Calculated properties

LDA predicts that the (001) monoclinic GeSiTi surface (No. 15) (4.3 Å film) has a density of states within about 0.2 eV of the Fermi energy of 0.801 states/eV per atom. LDA gives MnP-type GeNi a density of states within about 0.2 eV of the Fermi energy of 0.273 states/eV per atom. r2SCAN+rVV10 gives tetragonal LiSc (No. 123) a density of states within about 0.2 eV of the Fermi energy of 1.011 states/eV per atom and a mean Fermi speed of 3.214 10⁵ m/s. RPBE predicts that the (110) surface of LaAu (Pm-3m) (15.8 Å film) has a density of states within about 0.2 eV of the Fermi energy of 0.963 states/eV per atom. r2SCAN gives the (110) orthorhombic TaW surface (No. 67) (7.9 Å film) a density of states within about 0.2 eV of the Fermi energy of 0.888 states/eV per atom. LDA predicts that an ultrathin sheet of 4Hc-Se₂Ta (1 layer) has a density of states within about 0.2 eV of the Fermi energy of 0.821 states/eV per atom. PBEsol gives the (112̄0) CNb₂Sb MAX phase surface (5.0 Å film) a density of states within about 0.2 eV of the Fermi energy of 0.693 states/eV per atom. SCAN predicts that the (001) B1 CHf surface (11.5 Å film) has a density of states within about 0.2 eV of the Fermi energy of 0.128 states/eV per atom. rVV10 predicts that Pb2Sn2S3Se3 (C2/m) has a density of states within about 0.2 eV of the Fermi energy of 0.454 states/eV per atom. rev-vdW-DF2 gives the (100) surface of In (I4/mmm) (8.4 Å film) (remark: doubtful) a density of states within about 0.2 eV of the Fermi energy of 0.393 states/eV per atom. PBEsol predicts that orthorhombic Ge₂IrPt (No. 31) has a density of states within about 0.2 eV of the Fermi energy of 0.154 states/eV per atom. PBEsol predicts that the (112̄0) δ1-MoN surface (5.7 Å film) has a density of states within about 0.2 eV of the Fermi energy of 0.453 states/eV per atom. PBEsol gives rhombohedral CdPbTe₂ (No. 166) a density of states within about 0.2 eV of the Fermi energy of 0.126 states/eV per atom. LDA gives the (11-20) surface of Ca2Y2CAs2 (P-6m2) (8.3 Å film) (remark: doubtful) a density of states within about 0.2 eV of the Fermi energy of 0.148 states/eV per atom. PBE gives orthorhombic C₂LaNi (No. 38) a density of states within about 0.2 eV of the Fermi energy of 0.524 states/eV per atom and a mean Fermi speed of 2.858 10⁵ m/s. PBE predicts that triclinic Al₄Mg (No. 2) has a density of states within about 0.2 eV of the Fermi energy of 0.380 states/eV per atom. PBE+D3(BJ) gives an ultrathin sheet of monoclinic HfSe₄Ti (No. 12) (2 layers) (remark: doubtful) a density of states within about 0.2 eV of the Fermi energy of 0.162 states/eV per atom. PBEsol predicts that the (010) monoclinic PbSiSn₂ surface (No. 11) (8.9 Å film) has a density of states within about 0.2 eV of the Fermi energy of 0.358 states/eV per atom. PBEsol predicts that the (100) monoclinic Cu₅Ni₂ surface (No. 12) (8.2 Å film) has a density of states within about 0.2 eV of the Fermi energy of 0.705 states/eV per atom. vdW-DF2 predicts that the (001) surface of CoNiAl2 (P21) (4.6 Å film) has a density of states within about 0.2 eV of the Fermi energy of 0.783 states/eV per atom. PBE predicts that tetragonal C₂GeSi (No. 123) has a density of states within about 0.2 eV of the Fermi energy of 0.339 states/eV per atom and a mean Fermi speed of 5.402 10⁵ m/s. PBEsol gives the (110) surface of half-Heusler MgCuBi (F-43m) (6.7 Å film) a density of states within about 0.2 eV of the Fermi energy of 0.326 states/eV per atom. AM05 predicts that the (001) orthorhombic BaSn surface (No. 63) (14.2 Å film) (remark: doubtful) has a density of states within about 0.2 eV of the Fermi energy of 0.503 states/eV per atom. LDA predicts that the (0001) surface of hcp Ag (P63/mmc) (21.1 Å film) has a density of states within about 0.2 eV of the Fermi energy of 0.307 states/eV per atom. LDA predicts that a (110) thin film of Co (about 9 Å thick, with Pd for the outermost Co) has a density of states within about 0.2 eV of the Fermi energy of 1.172 states/eV per atom, an electron spin polarization in an energy window around E_F of -60.68 % and a maximum site-projected spin moment of 1.734 μB. LDA predicts that an ultrathin sheet of trigonal HfTe₂ (No. 164) (1 layer) has a density of states within about 0.2 eV of the Fermi energy of 0.310 states/eV per atom. PBE predicts that Mo2CoS4 (C2/m) has a density of states within about 0.2 eV of the Fermi energy of 0.537 states/eV per atom. WC predicts that the (001) B1 AsY surface (23.0 Å film) has a density of states within about 0.2 eV of the Fermi energy of 0.105 states/eV per atom. r2SCAN gives the (100) monoclinic GeHfSi₃Ti surface (No. 5) (6.5 Å film) a density of states within about 0.2 eV of the Fermi energy of 0.516 states/eV per atom. r2SCAN predicts that the (001) rock salt CNb surface (No. 225) (6.7 Å film) has a density of states within about 0.2 eV of the Fermi energy of 0.370 states/eV per atom. PBEsol gives the (111) cubic Ni surface (No. 225) (7.9 Å film) a density of states within about 0.2 eV of the Fermi energy of 1.716 states/eV per atom, an electron spin polarization in an energy window around E_F of -80.64 % and a maximum site-projected spin moment of 0.644 μB. PBE predicts that the (110) tetragonal Co₂GaSn surface (No. 123) (6.4 Å film) has a density of states within about 0.2 eV of the Fermi energy of 0.897 states/eV per atom, an electron spin polarization in an energy window around E_F of -11.11 % and a maximum site-projected spin moment of 0.474 μB.